crystal, system, functional, calculated VBM–CBM gap (at the transition state) [eV]
wurtzite Al0.67Sc0.33N with La on 8.33% of the cation sites, "(0001) film at +1% biaxial strain, one quasi-random Al28Sc16La4N48 cell, uniform polarization reversal through the layered hexagonal structure", HSE06 on r2SCAN+rVV10 geometries, 2.1